Calculated properties

Crystal	Symmetry	Method	Electrons per atom (filled shells, Co 3d)	Band centre from the Fermi level (filled shells, Co 3d) [eV]	Electrons per atom (filled shells, Rh 4d)	Band centre from the Fermi level (filled shells, Rh 4d) [eV]	Electrons per atom (filled shells, Ir 5d)	Band centre from the Fermi level (filled shells, Ir 5d) [eV]
CoRh5Ir4	P4/mmm	DFT-r2SCAN	7.6	-2.98	8.2	-3.33	7.8	-3.70